1. Zn5Se4S (space group R3m): a photovoltaic cell's simulation (drift-diffusion, with HSE06's gap and AMSET on r2SCAN's bands) optical-to-electrical conversion efficiency under 450 nm laser irradiation 61.9 %, FF under 450 nm laser irradiation 87 %, J$_{sc}$/P$_{in}$ (450 nm laser) 359 mA/W, PV cell open circuit voltage under laser light (λ = 450 nm) 1.99 V
2. MgTe$_2$Zn (space group #31): a photovoltaic cell's simulation (drift-diffusion, with HSE06's gap and AMSET on r2SCAN's bands) optical-to-electrical conversion efficiency under 450 nm laser irradiation 61.8 %, FF under 450 nm laser irradiation 86 %, J$_{sc}$/P$_{in}$ (450 nm laser) 359 mA/W, PV cell open circuit voltage under laser light (λ = 450 nm) 2.00 V
3. S$_8$Sb$_4$Si (space group #216): a photovoltaic cell's simulation (drift-diffusion, with HSE06's gap and AMSET on r2SCAN's bands) optical-to-electrical conversion efficiency under 450 nm laser irradiation 32.5 %, FF under 450 nm laser irradiation 84 %, J$_{sc}$/P$_{in}$ (450 nm laser) 356 mA/W, PV cell open circuit voltage under laser light (λ = 450 nm) 1.09 V
4. LaErO3 (space group Pnma): a photovoltaic cell's simulation (drift-diffusion, with HSE06's gap and AMSET on r2SCAN's bands) optical-to-electrical conversion efficiency under 450 nm laser irradiation 0.00 %
5. As$_3$Ge$_3$Rb (space group #62): a photovoltaic cell's simulation (drift-diffusion, with HSE06's gap and AMSET on r2SCAN's bands) optical-to-electrical conversion efficiency under 450 nm laser irradiation 23.29 %, FF under 450 nm laser irradiation 80 %, J$_{sc}$/P$_{in}$ (450 nm laser) 363 mA/W, PV cell open circuit voltage under laser light (λ = 450 nm) 0.80 V
6. Er$_2$OS$_2$ (space group #14): a photovoltaic cell's simulation (drift-diffusion, with HSE06's gap and AMSET on r2SCAN's bands) optical-to-electrical conversion efficiency under 450 nm laser irradiation 0.00 %
7. Er$_2$S$_3$ (space group #62): a photovoltaic cell's simulation (drift-diffusion, with HSE06's gap and AMSET on r2SCAN's bands) optical-to-electrical conversion efficiency under 450 nm laser irradiation 28.0 %, FF under 450 nm laser irradiation 82 %, J$_{sc}$/P$_{in}$ (450 nm laser) 352 mA/W, PV cell open circuit voltage under laser light (λ = 450 nm) 0.97 V
8. CdMgSe$_2$ (space group #31): a photovoltaic cell's simulation (drift-diffusion, with HSE06's gap and AMSET on r2SCAN's bands) optical-to-electrical conversion efficiency under 450 nm laser irradiation 58.1 %, FF under 450 nm laser irradiation 87 %, J$_{sc}$/P$_{in}$ (450 nm laser) 353 mA/W, PV cell open circuit voltage under laser light (λ = 450 nm) 1.89 V
9. defect chalcopyrite CdGa2S4 (space group I-4): a photovoltaic cell's simulation (drift-diffusion, with HSE06's gap and AMSET on r2SCAN's bands) optical-to-electrical conversion efficiency under 450 nm laser irradiation 0.00 %
10. AsGaSZn (space group #31), light: 450, lifetime: 1, gap: HSE06, bands: semilocal: a photovoltaic cell's simulation (drift-diffusion, with HSE06's gap and AMSET on r2SCAN's bands) optical-to-electrical conversion efficiency under 450 nm laser irradiation 47.9 %, PV cell open circuit voltage under laser light (λ = 450 nm) 1.56 V, J$_{sc}$/P$_{in}$ (450 nm laser) 350 mA/W, FF under 450 nm laser irradiation 88 %
11. HgMgS$_2$ (space group #31), light: 450, lifetime: 1, gap: G0W0, bands: semilocal: a photovoltaic cell's simulation (drift-diffusion, with G0W0's gap and AMSET on r2SCAN's bands) optical-to-electrical conversion efficiency under 450 nm laser irradiation 51.9 %, PV cell open circuit voltage under laser light (λ = 450 nm) 1.68 V, J$_{sc}$/P$_{in}$ (450 nm laser) 360 mA/W, FF under 450 nm laser irradiation 86 %